Calculated properties

| Crystal | Symmetry | System | Theory | Remark | Segregation energy per H atom from the bulk to the relaxed fracture surface (negative for an embrittler) [eV] | Change in relaxed work of separation ΔW_sep/W_sep,0 relative to the pure crystal [%] |
|---|---|---|---|---|---|---|
| Cu | Fm-3m | cleavage fracture along a (111) sheet of H_i defects, H coverage 4.52 atoms nm⁻² or 1 per 4 primitive 1×1 cells, no net cell charge, cleavage through a 2.06 Å interlayer gap | r2SCAN+rVV10 on r2SCAN geometries | - | -0.79 | -15.4 |
| Al | Fm-3m | cleavage fracture along a (111) sheet of H_i defects, 29.04 H atoms/nm² (2 per primitive in-plane cell), charge-neutral supercell, cleaved between atomic layers 2.30 Å apart | r2SCAN | the guests by themselves already part the crystal | -0.51 | -125.6 |